Computed values

crystal, space group, theory, remark, result
orthorhombic O11 U4, "Cmmm, orthorhombic", r2SCAN+U, -, calculated density 8.35 g/cm³; ΔE vs. competing phases 58 meV per atom
orthorhombic Ga8 Np3 Pt3, "Immm, orthorhombic", r²SCAN, the magnetic order is undecided, magnetization M 0.90 μ_B/atom